Calculated properties

[PBEsol on HSE06 geometries] HfO2 (Pca21), Al on Hf's site next to a vacancy of O, charge +2, spin 1/2, on the O site with 4 Hf at a mean 2.18 Å, about C1 symmetry, nucleus: Hf with 7 O at 2.01 to 2.32 Å, 2.32 Å from the atom with the most spin (remark: the electron may be partly the host's own): N↑ − N↓ in the atom's Voronoi cell = -0.005 electrons